When the first transition state in the aqueous cleavage of the Si-N bond of Si(NH2)2-NH in the ring Si(NH2)2NH(SiH2NH)2 (a cluster model of silicon nitride) by HF with H3O⁺ (3 further explicit waters, etchant at 1 mol/L, its parts already together, associative path; at this point: Si-F forms) is calculated with B3LYP-D4/C-PCM, the Si-N distance (bond to the leaving group) is 1.678 Å, the magnitude of the imaginary frequency is 111 cm-1, the Si-F distance (forming bond) is 2.470 Å and the angle between the forming bond and the bond to the leaving group is 78 degrees.
When the gas-phase dissociative ionization e⁻ + TaO(OMe) → TaO + OCH3⁺ (rearranged) + 2 e⁻ is calculated with PBE0-D3(BJ)//ωB97X-D3(BJ) (remark: not checked against measurements), the thermochemical threshold energy at 0 K is 11.94 eV.
We ran scalar-relativistic r2SCAN on a free pair of neutral niobium and tantalum atoms (lowest electronic state found) and found that its highest occupied orbital energy (1.4 Å apart) is -3.34 eV, its highest occupied orbital energy (1.5 Å apart) is -2.95 eV, its highest occupied orbital energy (1.6 Å apart) is -3.56 eV, its highest occupied orbital energy (1.8 Å apart) is -3.40 eV and its highest occupied orbital energy (2 Å apart) is -4.04 eV.
When the reaction Al(acac)(CH3)* → Al(CH3)* + acac* on Mo(321) (acac: acetylacetonate) is calculated with optB88-vdW//rev-vdW-DF2 (remark: this method puts whole depositions too far uphill), the reaction energy (each species adsorbed separately) is -0.08 eV.
When the transition state for diffusion of B into the Si-terminated CoSi2(111) surface (2.0 B atoms/nm², between its most stable site on the surface and that up to 2.58 Å deep) is calculated with rev-vdW-DF2, the largest displacement of a host atom is 0.79 Å and the strain energy of the host lattice is 2.09 eV.
We ran rev-vdW-DF2 on NO on NiSi(111) with mixed Ni/Si termination (1.16 nm² cell) (remark: not checked against measurements; the surface itself rearranges; lies above a mixture of thinner and denser layers in rev-vdW-DF2) and found that its mean adsorption energy per adsorbate (negative if bound) (6.0 per nm²) is -2.34 eV.
When the reaction HCO* → CH* + O* on Pt(111) is calculated with harmonic transition-state theory on rev-vdW-DF2 (remark: this method missed its lab check on barriers), the log10 of the forward rate constant in s⁻¹ (200 °C) is -9.0, the log10 of the forward rate constant in s⁻¹ (300 °C) is -5.5, the log10 of the forward rate constant in s⁻¹ (400 °C) is -3.0 and the log10 of the backward rate constant in s⁻¹ (300 °C, per site at unit coverages) is -1.5.
We ran PBEsol ΔSCF on r2SCAN geometries on the As-Se pair (As_Si–Se_Si) in diamond cubic Si (Fd-3m, No. 227) (charge +1, atom: As with 3 Si at 2.37 to 2.38 Å, part of the defect) (remark: such values missed their lab check; one k-point can split like atoms by about 0.3 eV) and found that its core-level As 3d binding-energy shift (relative to As on Si's site at charge +1) is -1.00 eV.
When dissociative ionization of gas-phase WCl₃(NH₂) by electron impact to give WCl₂(NH₂)⁺ + Cl + 2e⁻ is calculated with CCSD(T)//ωB97X-D3(BJ) (remark: not checked against measurements; a ground state's spin is unsure), the thermochemical threshold energy at 0 K is 11.37 eV.
When the gas-phase reaction Ge(SiH3)4 → Ge(SiH3)3 + SiH3 is calculated with a collision-limit estimate on r2SCAN-D4//PBE0-D3(BJ) (remark: not checked against measurements), the log10 of an upper bound on the high-pressure rate constant in s⁻¹ (200 °C) is -10.7, the log10 of an upper bound on the high-pressure rate constant in s⁻¹ (300 °C) is -5.5 and the log10 of an upper bound on the high-pressure rate constant in s⁻¹ (400 °C) is -1.9.
When Pca2₁ ZrO₂ with 18.8% Sc on cation sites, compensated by vacancies on 4.69% of O sites (stress-free, one quasi-random Zr26Sc6O61 cell, lowest unconstrained path found for polarization reversal in 32 formula units) is calculated with r2SCAN+rVV10 (remark: a more distorted form of the stress-free polar phase is lower), the volume per cation site (at the transition state) is 33.58 Å³ and the computed band gap (at the transition state) is 3.85 eV.
When Si0.5Ge0.5(100)-(2×1), with one H on each dimer atom, after adsorbing 3.3 HCl per nm² (1.23 nm² cell) is calculated with r2SCAN+rVV10 (remark: a rebuilt layer, which a real surface needn't reach; one random arrangement of the alloy), the mean Bader charge (added H bonded to 1 Si) is -0.67 e and the mean H-Si bond length (added H bonded to 1 Si) is 1.486 Å.
We ran ωB97M-V//ωB97X-D3(BJ) on the gas-phase ion-pair formation e⁻ + SiH3(OEt) → SiH3⁻ + OEt⁺ (rearranged) + e⁻ (remark: not checked against measurements) and found that its thermochemical threshold energy at 0 K is 9.50 eV.
When the dissociation of WOCl₄(AsH₃)⁻ into WOCl₃(AsH₃) and Cl⁻ in the gas phase is calculated with ωB97M-V//ωB97X-D3(BJ) (remark: not checked against measurements; far from the other functionals), the dissociation energy at 0 K is 2.52 eV.
When CH₂NH₂* -> CH₂NH* + H* on IrSi(011) with Si termination, in the b < a < c setting is calculated with harmonic transition-state theory on rev-vdW-DF2 (remark: this method missed its lab check on barriers), the log10 of the forward rate constant in s⁻¹ (200 °C) is 5.0, the log10 of the forward rate constant in s⁻¹ (300 °C) is 6.4, the log10 of the forward rate constant in s⁻¹ (400 °C) is 7.4 and the log10 of the backward rate constant in s⁻¹ (300 °C, per site at unit coverages) is 6.3.
We ran r2SCAN+rVV10 on aluminum-doped tetragonal HfO₂ (space group P42/nmc) with Al on 6.25% of its cation sites and compensating vacancies on 1.56% of its O sites (stress-free, one quasi-random Hf30Al2O63 cell) (remark: the tetragonal cell is distorted, and is tetragonal only on average) and found that its mean Born effective charge of Al is 3.09 e, its mean Born effective charge of Hf is 5.17 e and its mean Born effective charge of O is -2.56 e.
We ran ωB97X-D3(BJ) on gaseous AlBr2 (name: aluminium dibromide) and found that its harmonic wavenumber (mode 1 of 3 in ascending order) is 98 cm-1, its harmonic wavenumber (mode 2 of 3 in ascending order) is 360 cm-1 and its harmonic wavenumber (mode 3 of 3 in ascending order) is 479 cm-1.
We ran PBEsol + Boltzmann transport with a constant relaxation time on SrPd2Bi2 (P4/nmm) (r2SCAN structure) (remark: the same calculation in r2SCAN missed its lab check on Hall coefficients for a constant mean free path; without dispersion, so weakly bound layers or chains may lie too far apart; a component's sign depends on the scattering that is assumed; so anisotropic that a polycrystal's value can lie far from the mean) and found that its ordinary weak-field Hall coefficient at 295 K (negative if electron-like) (field along a) is 5.80 ×10⁻¹⁰ m³/C, its ordinary weak-field Hall coefficient at 295 K (negative if electron-like) (field along c) is -0.865 ×10⁻¹⁰ m³/C and its ordinary weak-field Hall coefficient at 295 K (negative if electron-like) (averaged over directions) is 3.58 ×10⁻¹⁰ m³/C.
We ran RPBE//rev-vdW-DF2 on the elementary reaction Ti(CH₃C(CH₂)CH₃)(CH₃)Cl₂* → Ti(CH₃)Cl₂* + CH₃C(CH₂)CH₃* on the Al termination of Al₃Ti(110) (remark: this method puts whole depositions too far uphill) and found that its reaction energy (each species adsorbed separately) is -0.32 eV.
When an isolated pair of neutral Sr and La atoms (lowest electronic state found, relative to the separate atoms) is calculated with scalar-relativistic LDA (remark: not checked against measurements), the interaction energy (1.4 Å apart) is 58.27 eV, the interaction energy (1.5 Å apart) is 40.24 eV, the interaction energy (1.6 Å apart) is 27.80 eV, the interaction energy (1.8 Å apart) is 12.86 eV, the interaction energy (2 Å apart) is 5.574 eV and the interaction energy (2.2 Å apart) is 2.089 eV.
We ran r2SCAN with HSE06 band edges + a polaron self-interaction correction on Mg on Ga's site in ZnInGaO4 (R3m) (remark: may be too deep; the host's gap may be too narrow; this method missed its lab check) and found that its transition level above valence band (0/-1) is 0.83 eV and its transition level below conduction band (0/-1) is 2.19 eV.
When the gas-phase DEA channel AcOH + e⁻ → HOCO + CH₃⁻ (parent molecule: acetic acid) is calculated with r2SCAN-D4//ωB97X-D3(BJ) (remark: not checked against measurements), the thermochemical threshold energy at 0 K is 3.90 eV.
We ran harmonic transition-state theory on RPBE//rev-vdW-DF2 on CH₃CH₂CH₃* → CH₃CH₂CH₂* + H* on the N-terminated ε-TaN(10-11) surface and found that its log10 of the forward rate constant in s⁻¹ (200 °C) is 8.7, its log10 of the forward rate constant in s⁻¹ (300 °C) is 9.3, its log10 of the forward rate constant in s⁻¹ (400 °C) is 9.8, its log10 of the backward rate constant in s⁻¹ (300 °C, per site at unit coverages) is 4.6 and its log10 of the reaction probability per collision from the gas (300 °C) is -6.8.
When one I atom captured by the Sc monovacancy in Al₃Sc (Pm-3m, No. 221) (I next to 3 Sc and 9 Al, one Al atom moved from its own site to a site of Sc) is calculated with DFT (r2SCAN), the Bader charge of I is -1.13 e and the Bader volume of I is 28.6 Å³.